First-principles data

monoclinic RbKAgBr3 (space group P2_1/m)
functional: r²SCAN+rVV10
per-atom electron population of the occupied Rb(4p) states: 6.0
occupied Rb 4p band center relative to the valence band maximum: -9.24 eV
per-atom electron population of the occupied K(3p) states: 6.0
occupied K 3p band center relative to the valence band maximum: -11.69 eV
per-atom electron population of the occupied Ag(4d) states: 9.9
occupied Ag 4d band center relative to the valence band maximum: -2.21 eV

tetragonal CeUSbN2 (space group I4mm)
functional: r²SCAN
per-atom electron population of the occupied U(5f) states: 2.7
band center ε_5f − EF of occupied U states: -1.63 eV
per-atom electron population of the occupied Sb(5s) states: 1.6
band center ε_5s − EF of occupied Sb states: -8.94 eV
per-atom electron population of the occupied Sb(5p) states: 3.5
band center ε_5p − EF of occupied Sb states: -1.92 eV

monoclinic Rb3PrNd2Te6 (space group C2/m)
functional: r²SCAN+rVV10
per-atom electron population of the occupied Te(5p) states: 4.8
occupied Te 5p band center relative to the valence band maximum: -1.48 eV

hexagonal Sc5TiAl3 (space group P6_3/mcm)
functional: r²SCAN
per-atom electron population of the occupied Sc(3d) states: 1.9
band center ε_3d − EF of occupied Sc states: -1.36 eV
per-atom electron population of the occupied Ti(3d) states: 2.8
band center ε_3d − EF of occupied Ti states: -1.06 eV
per-atom electron population of the occupied Al(3p) states: 2.8
band center ε_3p − EF of occupied Al states: -1.87 eV

trigonal Ta2WTe2Se4 (space group P3m1)
functional: r²SCAN+rVV10
per-atom electron population of the occupied Ta(5d) states: 3.8
per-atom electron population of the occupied W(5d) states: 5.2
band center ε_5d − EF of occupied W states: -2.32 eV
per-atom electron population of the occupied Te(5s) states: 1.8
band center ε_5s − EF of occupied Te states: -11.23 eV
per-atom electron population of the occupied Te(5p) states: 4.1

hexagonal carbon (C) (space group P6_3/mmc)
functional: r²SCAN+rVV10
per-atom electron population of the occupied C(2p) states: 2.9
band center ε_2p − EF of occupied C states: -7.13 eV

hexagonal barium titanium oxide (BaTiO3) (space group P6_3/mmc)
functional: r²SCAN
per-atom electron population of the occupied Ba(5p) states: 5.9
occupied Ba 5p band center relative to the valence band maximum: -10.59 eV
per-atom electron population of the occupied Ti(3d) states: 2.0
occupied Ti 3d band center relative to the valence band maximum: -3.15 eV
per-atom electron population of the occupied O(2p) states: 5.1
occupied O 2p band center relative to the valence band maximum: -2.13 eV

triclinic C10H8N6O7 (space group P-1)
functional: r²SCAN+rVV10
per-atom electron population of the occupied C(2p) states: 2.4
occupied C 2p band center relative to the valence band maximum: -5.37 eV
per-atom electron population of the occupied H(1s) states: 0.6
occupied H 1s band center relative to the valence band maximum: -6.66 eV
per-atom electron population of the occupied O(2p) states: 4.4
occupied O 2p band center relative to the valence band maximum: -3.53 eV

hexagonal Ac2Zn6Si3 (space group P-62m)
functional: r²SCAN
per-atom electron population of the occupied Ac(6d) states: 2.8
band center ε_6d − EF of occupied Ac states: -3.41 eV
per-atom electron population of the occupied Ac(5f) states: 0.6
band center ε_5f − EF of occupied Ac states: -3.57 eV
per-atom electron population of the occupied Zn(3d) states: 10
band center ε_3d − EF of occupied Zn states: -8.06 eV

monoclinic Y4SiPTe2 (space group P2/m)
functional: r²SCAN+rVV10
per-atom electron population of the occupied Y(4d) states: 2.0
per-atom electron population of the occupied Si(3p) states: 3.3
band center ε_3p − EF of occupied Si states: -1.84 eV
per-atom electron population of the occupied P(3p) states: 4.0
band center ε_3p − EF of occupied P states: -3.18 eV
per-atom electron population of the occupied Te(5s) states: 1.6

monoclinic Na3La2CeS6 (space group C2/m)
functional: r²SCAN+rVV10
per-atom electron population of the occupied S(3p) states: 4.8
occupied S 3p band center relative to the valence band maximum: -3.09 eV

tetragonal Ta4CoAl (space group P4/mcc)
functional: r²SCAN
per-atom electron population of the occupied Ta(5d) states: 4.0
band center ε_5d − EF of occupied Ta states: -2.04 eV
per-atom electron population of the occupied Co(3d) states: 7.8
band center ε_3d − EF of occupied Co states: -2.31 eV
per-atom electron population of the occupied Al(3p) states: 2.5
band center ε_3p − EF of occupied Al states: -3.00 eV

Fe14IrGa (space group Cmmm)
functional: r²SCAN
per-atom electron population of the occupied Ga(4p) states: 2.9
band center ε_4p − EF of occupied Ga states: -4.12 eV

tetragonal YPd4As2 (space group P4_2/mnm)
functional: r²SCAN
per-atom electron population of the occupied Y(4d) states: 2.0
band center ε_4d − EF of occupied Y states: -2.89 eV
per-atom electron population of the occupied Pd(4d) states: 9.2
band center ε_4d − EF of occupied Pd states: -3.22 eV
per-atom electron population of the occupied As(4s) states: 1.6
band center ε_4s − EF of occupied As states: -12.05 eV

orthorhombic LaYbSe3 (space group Cmcm)
functional: r²SCAN+rVV10
per-atom electron population of the occupied Se(4p) states: 4.6
band center ε_4p − EF of occupied Se states: -1.91 eV

triclinic C6H12N2O4Pd (space group P-1)
functional: r²SCAN+rVV10
per-atom electron population of the occupied N(2p) states: 4.0
occupied N 2p band center relative to the valence band maximum: -5.78 eV
per-atom electron population of the occupied H(1s) states: 0.6
occupied H 1s band center relative to the valence band maximum: -5.62 eV
per-atom electron population of the occupied Pd(4d) states: 8.7
occupied Pd 4d band center relative to the valence band maximum: -1.18 eV

BaPd6Al12 (space group R-3m)
functional: r²SCAN
per-atom electron population of the occupied Ba(5p) states: 5.9
band center ε_5p − EF of occupied Ba states: -13.99 eV
per-atom electron population of the occupied Pd(4d) states: 9.3
band center ε_4d − EF of occupied Pd states: -4.62 eV
per-atom electron population of the occupied Al(3p) states: 2.2
band center ε_3p − EF of occupied Al states: -3.88 eV

GaVMoO6 (space group P42nm)
functional: r²SCAN+U
per-atom electron population of the occupied Ga(4s) states: 0.5
occupied Ga 4s band center relative to the valence band maximum: -6.62 eV
per-atom electron population of the occupied Ga(4p) states: 0.7
occupied Ga 4p band center relative to the valence band maximum: -4.93 eV
per-atom electron population of the occupied V(3d) states: 2.9
occupied V 3d band center relative to the valence band maximum: -3.07 eV

PtCuGa4 (space group P4/mmm)
functional: r²SCAN
per-atom electron population of the occupied Ga(4p) states: 2.1
band center ε_4p − EF of occupied Ga states: -3.87 eV

orthorhombic PtGeTe (space group Pmn2_1)
functional: r²SCAN
per-atom electron population of the occupied Te(5s) states: 1.8
band center ε_5s − EF of occupied Te states: -12.14 eV
per-atom electron population of the occupied Te(5p) states: 4.1
band center ε_5p − EF of occupied Te states: -3.90 eV

GdCmV2O8 (space group I-4m2)
functional: r²SCAN
per-atom electron population of the occupied Gd(5d) states: 1.1
occupied Gd 5d band center relative to the valence band maximum: -3.28 eV
per-atom electron population of the occupied Gd(4f) states: 7.1
occupied Gd 4f band center relative to the valence band maximum: -2.78 eV
Cm 6d orbital occupancy per atom: 1.1
occupied Cm 6d band center relative to the VBM: -3.31 eV

Fr2CuAsS4 (space group P-1)
functional: r²SCAN+rVV10
per-atom electron population of the occupied Cu(3d) states: 9.7
occupied Cu 3d band center relative to the valence band maximum: -1.44 eV
per-atom electron population of the occupied As(4s) states: 1.4
occupied As 4s band center relative to the valence band maximum: -13.26 eV
per-atom electron population of the occupied As(4p) states: 2.7
per-atom electron population of the occupied S(3p) states: 4.8

monoclinic C12H8B2I2 (space group C2/m)
functional: r²SCAN+rVV10
per-atom electron population of the occupied C(2p) states: 3.1
per-atom electron population of the occupied H(1s) states: 0.7
occupied H 1s band center relative to the valence band maximum: -5.25 eV
per-atom electron population of the occupied B(2p) states: 2.1
per-atom electron population of the occupied I(5p) states: 5.1
occupied I 5p band center relative to the valence band maximum: -1.12 eV

CsSn5Cl11 (space group C2/m)
functional: r²SCAN+rVV10
per-atom electron population of the occupied Cs(5p) states: 6.0
occupied Cs 5p band center relative to the valence band maximum: -7.61 eV
per-atom electron population of the occupied Sn(5s) states: 1.9
occupied Sn 5s band center relative to the valence band maximum: -4.68 eV
per-atom electron population of the occupied Sn(5p) states: 1.4
per-atom electron population of the occupied Cl(3p) states: 5.5